Computed values

crystal, case, method, remark, initial-state Ga 1s core-level binding energy shift relative to the Ga average in the defect-free film [eV], "Ga 1s binding energy shift in the initial-state approximation, relative to the same atom without the defect [eV]"
amorphous InGaZnO4, "Ga atom (bonded to 4 O; 3.60 Å from the defect) at an O vacancy (charge +2; the missing O was bonded to 1 Ga and 2 Zn; nearest metals Zn at 2.6 Å, Zn at 2.8 Å, Zn at 2.9 Å, Ga at 2.9 Å and Ga at 3.5 Å)", r2SCAN, "not checked against measurements; a learned potential made the glass; without the cell's charged background, about 0.2 eV higher per unit of positive charge; with the core hole its sign may differ", 0.03, -0.13